[TASK on r2SCAN geometries] Zn2SnO4 (P4122) with W at 3.1×10²¹ cm⁻³ on 25% of Sn sites, neutral dopants arranged periodically, fixed undoped r2SCAN cell, without spin-orbit interaction (remark: not checked against measurements): W character at the bottom of the conduction band = 6.7 %, CBM spin splitting (minority − majority) = 0.073 eV
[r2SCAN-D4//ωB97X-D3(BJ)] reactant adduct in the vapor-phase ligand-exchange step Ta(CH3)3Cl2 + Ga(CH3)3 → Ta(CH3)4Cl + Ga(CH3)2Cl, spin singlet (remark: not checked against measurements): enthalpy minus the summed enthalpies of the isolated reactants, all at 298 K = 19.8 kJ mol⁻¹
[LC-ωPBE-D3(BJ)/SMD//B3LYP-D4] aqueous-phase hydrolysis of the Si-Ge linkage by water in the SiH2(GeH3)-GeH3 cluster representing SiGe, adduct-free direct route in pure H₂O, 4 explicit waters in addition to the reactants (remark: this method missed its lab check; the change with temperature is unreliable; ωB97M-V's barriers for Ge and SiGe are far above those from measured etch rates): log10 of the per-bond transition state theory rate in s⁻¹ at 80 °C in pure H2O = -9.1, log10 of the per-bond transition state theory rate in s⁻¹ at 160 °C in pure H2O = -6.7
[r2SCAN+rVV10] a free-standing (101) film of 8 cation layers cut from monoclinic (P21/c) HfO2, with 3 H2O taken up on each face per 41 Å² cell (remark: not checked against measurements): percentage change from bulk in the separation of cation layers 1 and 2 (labelled from the surface inwards, mean of upper and lower faces) = -5.2 %, percentage change from bulk in the separation of cation layers 2 and 3 (labelled from the surface inwards, mean of upper and lower faces) = 3.2 %, percentage change from bulk in the separation of cation layers 3 and 4 (labelled from the surface inwards, mean of upper and lower faces) = -0.5 %, percentage change from bulk in the separation of cation layers 4 and 5 (labelled from the surface inwards, mean of upper and lower faces) = 1.3 %